Computed values

Q: What does r2SCAN+rVV10 give for the reaction Nb-O + CH3OH → Nb-OCH3 + H-O of one molecule with one Nb-O bond in amorphous Nb2O5 (at one 1.8 Å bond picked for a low product, with the attacked Nb bonded to 5 O, and the leaving O to 2 Nb at an angle of 142° to the bond, in the product) (remark: a learned potential made the glass; other bonds change too; the attacked bond doesn't fully break)?
A: The interatomic distance from the attacked Nb center to the leaving-group O is 2.12 Å, the Nb(attacked)–O(molecule) distance is 2.11 Å, the separation of the migrating hydrogen from the molecule-derived oxygen is 3.14 Å and the distance between the leaving-group oxygen and the transferring hydrogen is 0.97 Å.